Crystal, Case, Functional, Remark, Result
InAs(110) covered by NbN, -, r2SCAN with HSE06 band edges, this method failed a lab check: a barrier's change between two contacts on one III–V crystal; this method failed a lab check: a barrier's change between two nitrides or other such compounds on Si or Ge, electron barrier -0.24 eV; hole barrier 0.48 eV
Y5Si3(0001)/hexagonal MoS2(0001), -, r2SCAN+rVV10, -, shortest distance across 2.73 Å; interface dipole -2.31 eV
CrO2(110)/PbS(100), -, r2SCAN+rVV10, this method failed a lab check: work of separation, work of separation 0.65 J/m²
W in place of Ti at the interface of C54-TiSi2(010) on Si(001), 1.35×10¹⁴ per cm², hybrid DFT (HSE06), an idealized interface; the same calculation in r2SCAN failed its lab check, shift of the electron barrier (doped less clean) 0.04 eV
AlN(10-10) covered by Ru, -, DFT (r2SCAN), -, interface energy 3.31 J/m²
zinc-blende BN(100)/ZnP2(001) junction, -, r2SCAN+rVV10 with HSE06 band edges, -, valence offset (film less substrate) -2.12 eV; conduction offset (film less substrate) 1.55 eV
Cu_i at the Al0.5Ga0.5As/GaAs(001) heterointerface, 1.56 × 10¹⁴ atoms per square centimeter, DFT (r2SCAN), -, segregation energy (from the interior of GaAs) -0.23 eV; segregation energy (from the interior of Al0.5Ga0.5As) 0.01 eV; partition energy (inside Al0.5Ga0.5As less inside GaAs) -0.24 eV
Y2In on GaN(0001), -, DFT (r2SCAN), -, interface energy -0.46 J/m²
P6/mmm YSi2(11-20) on P63mc CdS(10-10), -, r2SCAN+rVV10, -, shortest distance across 2.53 Å; interface dipole -0.93 eV
"junction between β-Al0.75In0.5Ga0.75O3 and β-Al0.75In0.25GaO3, (−201) orientation, at the in-plane lattice constant of β-Al0.75In0.5Ga0.75O3", -, a dielectric-dependent hybrid+SOC, -, electron barrier from the first layer into the second 0.188 eV; calculated first layer's gap 4.957 eV; calculated second layer's gap 5.305 eV
RbNdS2(10-11)/K2PtCl4(111), -, r2SCAN+rVV10, -, work of separation 0.49 J/m²; shortest distance across 2.98 Å; interface dipole -0.28 eV
ThNi2(10-11)/Cu2CdSiSe4(010), -, r2SCAN+rVV10, this method failed a lab check: work of separation, work of separation 1.43 J/m²
Fm-3m Pd(111) on Cmc21 Y3GaO6(110), -, r2SCAN+rVV10 with HSE06 band edges, this method failed a lab check: a barrier's change between two metals on one substrate, electron barrier 2.76 eV; hole barrier 2.68 eV
Ca4P2O(001)/Ga3PO7(11-20) junction, -, r2SCAN+rVV10 with HSE06 band edges, -, valence offset (film less substrate) 4.10 eV; conduction offset (film less substrate) 0.67 eV
a-Al0.6Sm0.4O1.5/GaN interface, -, r2SCAN with hybrid band edges, a learned potential made the glass; 4f levels left out, hole barrier 1.033 eV
P-4m2 AlInP2(100) [zincblende (110)] on Cm ScAl3N4(010) [wurtzite (11-20)], -, r2SCAN+rVV10, -, work of separation 1.41 J/m²; shortest distance across 1.78 Å; interface dipole 1.77 eV
CoSi(110)/SrO(100) interface, -, r2SCAN+rVV10 with HSE06 band edges, this method failed a lab check: a barrier's change between two metals on one substrate, electron barrier 1.86 eV; hole barrier 2.91 eV
Rh2O3(010)/Gd2O3(110), -, r2SCAN+rVV10, -, work of separation 1.99 J/m²; shortest distance across 2.08 Å; interface dipole 2.12 eV
Pt(110)/monoclinic Ga2O3(100), -, r2SCAN+rVV10, -, shortest distance across 2.27 Å; interface dipole 0.74 eV
MoSi2(001)/ZrGeO4(001), -, r2SCAN+rVV10, this method failed a lab check: work of separation, work of separation 1.87 J/m²
CuAlO2(01−12)/Pd(111) interface, -, r2SCAN+rVV10, this method failed a lab check: a work of adhesion's change between two substrates, work of separation 1.42 J/m²; work of adhesion (at most twice the metal's surface energy) 1.42 J/m²; contact angle 104 degrees
CaTiO3(010)/hexagonal GaN(11-20) junction, -, r2SCAN+rVV10 with HSE06 band edges, -, valence offset (film less substrate) -1.23 eV; conduction offset (film less substrate) -0.51 eV
"crystalline Ir gate electrode on a-HfO2, interfacial oxygen 2 nm⁻²", -, DFT (r2SCAN), a learned potential made the glass, work function of the parted electrode 6.121 eV; unrelaxed work of separation 1.984 J/m²
CaHBr(001)/GeSe(100), -, r2SCAN+rVV10, -, work of separation 0.24 J/m²; shortest distance across 3.66 Å; interface dipole -0.07 eV